Simulation summary

Crystal, Space group, Functional, CIELAB lightness L*, CIELAB red-green coordinate a*, CIELAB b*, Metric chroma C*ab
cubic Y₃ScO, "Pm-3m, no. 221", DFT-r2SCAN, 76, -2, 3, 3
rhombohedral SrPtZn₂, "R3m, no. 160", DFT-r2SCAN, 82, -2, 13, 13
cubic Sr₄MgTi₃O₁₂, "Im-3m, no. 229", DFT-r2SCAN, 38, -3, -9, 9
tetragonal SrPdGa₆, "P4/mmm, no. 123", DFT-r2SCAN, 80, -1, 0.00, 1
Pd3Bi2Se2, I213, DFT-r2SCAN, 76, 2, -2, 3
Mg3IrPd2, Cmmm, DFT-r2SCAN, 82, 1, 5, 5
Hf5O2N5, Cm, DFT-r2SCAN, 52, 4, 0.00, 4
monoclinic CaCu₂Sn₂, "C2/m, no. 12", DFT-r2SCAN, 76, 0.00, 0.00, 0.00
monoclinic Ba₂Pt₂InSn₃, "Cm, no. 8", DFT-r2SCAN, 72, 1, 1, 2
orthorhombic SrMgAl₂Sn, "Imm2, no. 44", DFT-r2SCAN, 80, -2, -1, 2
cubic Zr₂MoCu, "Fm-3m, no. 225", DFT-r2SCAN, 82, 3, 12, 12
tetragonal Au₂CuAl, "P4/mmm, no. 123", DFT-r2SCAN, 80, 4, 1, 4
tetragonal BaFeSi₃, "I4mm, no. 107", DFT-r2SCAN, 74, 1, -4, 4
cubic Zr₂FeCu, "Fm-3m, no. 225", DFT-r2SCAN, 74, 3, 1, 4
monoclinic Sr₂Rh₂As₂N, "C2/m, no. 12", DFT-r2SCAN, 73, 1, 4, 5
hexagonal Mg₁₄AlSi, "P-6m2, no. 187", DFT-r2SCAN, 95, 0.00, 0.00, 0.00
HgCdPo2, R3m, r2SCAN+rVV10, 67, 1, 7, 7
LaNiSiH, P4/nmm, DFT-r2SCAN, 73, 1, 8, 8
trigonal Hf₄Ge₂CN, "P-3m1, no. 164", DFT-r2SCAN, 76, 2, -2, 3
monoclinic Yb₂Pd₃Ga₉, "C2/c, no. 15", DFT-r2SCAN, 84, -1, 0.00, 1
La4PtAu3, Pmm2, DFT-r2SCAN, 77, 4, 17, 17
cubic Ca₃MgGa, "Pm-3m, no. 221", DFT-r2SCAN, 76, 11, 3, 11
orthorhombic La₃Pd₄Ga₄, "Immm, no. 71", DFT-r2SCAN, 75, 4, 6, 7
tetragonal La₂PdCu₃P₄, "P-4m2, no. 115", DFT-r2SCAN, 75, -1, -1, 2